Calculated properties

- InAlS2 (Pnma): DFT (r2SCAN) ΔE$_{f}$ -0.9 eV per atom
- MgCaSrPAs (Cmc2$_{1}$): MACE-MPA-0 (machine-learned potential) ΔE$_{f}$ -1.1 eV per atom
- ordered CsSrSb$_{0.5}$As$_{0.5}$ (P4mm): DFT (PBEsol) ΔE$_{f}$ -0.8 eV per atom
- Heusler AlRu$_{2}$Ta (Fm$\bar{3}$m): DFT (r2SCAN) ΔE$_{f}$ -0.8 eV per atom
- CuTiZr$_{2}$ (P4/mmm): PET-MAD-S 1.6 (machine-learned potential) (remark: doubtful: it relaxed to a cell whose proportions differ from the given one's by over 8%) ΔE$_{f}$ 0.0 eV per atom
- ordered Al$_{0.75}$Ga$_{0.25}$ (Pm$\bar{3}$m): DFT (r2SCAN) ΔE$_{f}$ 0.1 eV per atom
- Zn$_{2}$RhBa (R3m): PET-MAD-S 1.6 (machine-learned potential) ΔE$_{f}$ -0.4 eV per atom
- GaZr$_{2}$Mg (P4/mmm): MS2 ΔE$_{f}$ -0.3 eV per atom